DFT results

| formula | space group | system | method | remark | result |
|---|---|---|---|---|---|
| Hf₃S₄SeTe | P3m1 | +0.8% biaxial strain in the (0001) plane | LAK | - | density of states within about 0.2 eV of the Fermi level 0.195 states/eV per atom |
| zinc monoselenide (ZnSe) | P4₂/mnm | +1.5% biaxial strain in the (100) plane, other dimensions held | HSE06 | - | mean distance to the nearest neighbour 2.475 Å; shortest distance from Zn to its first shell of neighbours 2.475 Å; longest distance from Zn to its first shell of neighbours 2.529 Å |
| ordered ZnS₀.₅Se₀.₅ | Cm | +0.5% uniaxial strain along [100] | r2SCAN | - | hole mass (harmonic mean over directions) 0.435 m_e; energy relative to the unstrained cell 0.186 meV/atom; uniaxial stress, positive in tension 0.445 GPa |
| PdNb2S6 | C2/m | at 1 GPa | r2SCAN+D3(BJ) | - | volume 18.8 Å³/atom |
| LiBi₂NbO₆ | P2₁/c | - | r2SCAN+D3(BJ) | - | mean electron effective mass 0.70 m_e |
| barium ozonide (BaO₆) | C2/c | +1.2% shear strain between [001] and [010] | r2SCAN | - | density of states within about 0.4 eV of the Fermi level 0.616 states/eV per atom; energy relative to the unstrained cell 0.170 meV/atom; shear stress 0.258 GPa |
| CsZnCoH₆ | P312 | at 3 GPa | HSE06 | - | theoretical band gap 3.22 eV |
| SnI₃ | R3̄ | - | rev-vdW-DF2 | - | volume 47.1 Å³/atom |
| Ti4Rh4Bi3As | P-43m | - | PBEsol | - | formation energy -0.60 eV/atom |
| RbPbAs | P63mc | - | rSCAN | - | mean electron effective mass 0.33 m_e |
| SrTlO₆I | P312 | - | DD-r2SCANH | - | theoretical band gap 4.55 eV |
| ordered Sr₀.₅Ca₀.₅Mn₄As₂ | P2/m | - | MACE-MPA-0 (machine-learned potential) | - | formation energy -0.40 eV/atom |
| HfPdGa | P6̄2m | - | r2SCAN | doubtful | density of states within about 0.2 eV of the Fermi level 0.303 states/eV per atom |
| UAsTe | I4/mmm | - | PET-OMat-S (machine-learned potential) | - | formation energy -0.71 eV/atom |
| CdHg4Se3STe | C2221 | -2% biaxial strain in the (010) plane | HSE06 | - | theoretical band gap 0.00 eV |
| SiS2 | I-42d | at 6 GPa | DD-RSH-CAM | - | theoretical band gap 3.85 eV |